When the (100) surface of Zn16SnSi16Sb31 in C2 is calculated with r²SCAN, the surface energy is 0.70 J/m².
When the (10-1) surface of Sc6Bi5Te in C2/m is calculated with r²SCAN+rVV10, the surface energy is 0.63 J/m².